r2SCAN+rVV10 run on unsupported GaN(110) film (NaCl structure, Fm-3m, 7 cation layers), clean slab (remark: not checked against measurements; it may have no barrier to the lower form; only metastable) finished: mean bond length in cation layer 1 (counted from the surface, mean of both faces) = 2.059 Å, mean bond length in cation layer 2 (counted from the surface, mean of both faces) = 2.071 Å, mean bond length in cation layer 3 (counted from the surface, mean of both faces) = 2.116 Å, mean bond length in cation layer 4 (counted from the surface, mean of both faces) = 2.100 Å
rev-vdW-DF2//r2SCAN+rVV10 run on SiCl4 on fluorinated wurtzite ZnO(10-10) with 11.9 F/nm², coverage 0.75 per nm², reacted: split into SiCl3 (on O) and Cl (on Zn), 1 Si-Cl bond opened (remark: not checked against measurements; the surface is metastable, as it has a lower form; other products may be lower) finished: reactive adsorption energy from the gas (negative if exothermic) = -1.04 eV
r2SCAN molecular dynamics run on amorphous SiO2 with free OH at a surface density of 1.4 groups/nm², one impact of a neutral 25 eV Ar atom, incident along the normal, on a line that passes 1.52 Å from O 3.6 Å below the top and 1.12 Å from O 6.3 Å below the top, slab at 0 K, depths below the host's highest atom, negative above it (remark: one trajectory, not a mean; a learned potential made the glass) finished: depth of the projectile (at 517.5 fs) = -2.40 Å
RPBE//r2SCAN+rVV10 run on amorphous Si3N4 with NH2 and NH (rearranged, 1.7 NH2/nm² replaced by F), reaction NH2(surface) + 1/2 F2(g) → F(surface) + 1/2 N2(g) + H2(g), surface unit cell of 1.16 nm² (remark: not checked against measurements; its edge-sharing tetrahedra may be unusually reactive; one patch of a glass that a learned potential made) finished: mean reaction energy (from zero up to this coverage) = -3.02 eV
HSE06 on r2SCAN geometries run on amorphous In-Ga-Zn oxide (In:Ga:Zn = 10:1:1), O atom (bonded to 2 In and 1 Ga; 2.93 Å from the defect) at an O vacancy holding two H (charge 0; as two H on metals; the missing O was bonded to 3 In; nearest metals In at 1.7 Å, In at 2.3 Å, In at 2.3 Å, In at 3.1 Å and In at 3.6 Å) (remark: such values missed their lab check; a learned potential made the glass) finished: quadrupole coupling C_Q of ¹⁷O = 5.17 MHz
r2SCAN meta-GGA run on the Σ59 (553)[1-10] symmetric tilt grain boundary in diamond-cubic Si (remark: from thin grains and few k-points, so it can be tenths of an eV off; the cell has a built-in field; may depend on the cell's size) finished: highest occupied level relative to the bulk valence band maximum = -0.09 eV, lowest empty level relative to the bulk conduction band minimum = -0.07 eV
r2SCAN+rVV10 on rescaled rev-vdW-DF2 geometries run on one Pt-for-Al substitution 2.8 Å deep in RuAl(100) with Al termination (remark: the same calculation in rev-vdW-DF2 missed its lab check on pure metals) finished: substitution energy (Pt taken from solid Pt, Al returned to solid Al) = 1.83 eV, segregation energy (from the like site 5.8 Å deep, negative if this site is favored) = -0.17 eV
r2SCAN meta-GGA run on amorphous multicomponent oxide with In, Ga and Zn cations in a mole ratio of 1:3:2, O atom (neighbours Ga at 1.87 Å (which has 4 O), Ga at 1.89 Å (4 O), Zn at 2.10 Å (4 O); 2.52 Å from the defect) at an O vacancy holding one H (charge -1; as H on metal; the missing O was bonded to 2 Ga and 1 Zn; nearest metals Zn at 1.2 Å, Ga at 1.8 Å, Ga at 2.2 Å, Zn at 3.1 Å and Zn at 3.6 Å) (remark: such values missed their lab check; a learned potential made the glass; metals trap two of the electrons, and in HSE06 such forms are almost never as stable as charge +1; includes a lasting rearrangement of the glass) finished: quadrupole coupling C_Q of ¹⁷O = 6.31 MHz, field-gradient asymmetry η = 0.71
r2SCAN+rVV10 run on bilayer of MoSSe (S-Mo-Se from the bottom) on WSe2 with its upper layer shifted 5/6 of the cell's long diagonal from AbA AbA stacking, sites lettered from the bottom, anions in capitals, strained to a common lattice, AbA BcB is at 1/3 (remark: not checked against measurements) finished: energy relative to AbA BcB stacking = 49.69 meV per unit cell, interlayer spacing between the facing atomic planes = 3.525 Å, electrostatic potential step (vacuum above minus below) = 654.5 mV
PBE0-D3(BJ)//ωB97X-D3(BJ) run on gaseous GeH(OH)3, name: trihydroxygermane (remark: not checked against measurements) finished: vertical ionization energy = 11.18 eV, adiabatic ionization energy = 10.49 eV
PBE0-D3(BJ)//ωB97X-D3(BJ) run on gaseous SiF3(OMe), name: trifluoro(methoxy)silane (remark: not checked against measurements; the ion is at best metastable) finished: adiabatic electron affinity = -0.61 eV, anion vertical detachment energy = 1.82 eV
PBEsol on r2SCAN+rVV10 geometries run on vacuum-separated HfO2 (111) slab containing 5 cation planes and constructed from the cubic structure (space group Fm-3m), 4 H2O adsorbed on each surface per 44 Å² cell (remark: not checked against measurements) finished: energy of the crystal that it was cut from relative to the bulk monoclinic (P21/c) phase = 203.4 meV per cation
HSE06 on r2SCAN+rVV10 geometries run on substitutional Nd on the Al site at the 180° domain wall lying in the (10-10) plane of wurtzite AlN, IDB*-type inversion domain wall (zigzag), defect in the 0 charge state, areal defect density 1/93 Å⁻², flat-wall migration (remark: not checked against measurements) finished: barrier for the wall to step through the defect (easier direction) = 3.362 eV, barrier for the wall to step through the defect (harder direction) = 3.437 eV, highest overall climb for the wall to pass the defect (easier direction) = 3.470 eV, highest overall climb for the wall to pass the defect (harder direction) = 3.511 eV, barrier for the same area of wall without the defect = 3.071 eV
HSE06 hybrid DFT run on single H2O inserted into amorphous In-Ga-Zn oxide (2:1:1 cation ratio) as an intact molecule or an OH pair, at a site beside a void where it rests at charge 0 as two hydroxyls, with O bonded to In at 2.14 Å, In at 2.14 Å, and O bonded to Zn at 2.06 Å, In at 2.12 Å (remark: a learned potential made the glass; not checked against measurements, and a related check on crystals missed; one site in one model) finished: energy as two hydroxyls less that as the whole molecule = -0.47 eV
B2GP-PLYP-D3(BJ)//ωB97X-D3(BJ) run on gas-phase dissociative electron attachment e⁻ + SnH3(NHtBu) → SnH3 + NHtBu⁻ (remark: not checked against measurements) finished: thermochemical threshold energy at 0 K = 2.20 eV
RPBE-D3//r2SCAN+rVV10 run on HF on the monoclinic ZrO2(-111) facet, hydroxylated with 2.3 terminal and 2.3 bridging OH per nm² and carrying 2.3 H2O per nm², coverage 0.75 × 10¹⁴ cm⁻², molecular state (remark: not checked against measurements; at best metastable, as a reacted form is lower in r2SCAN+rVV10) finished: adsorption energy (negative if bound) = -0.70 eV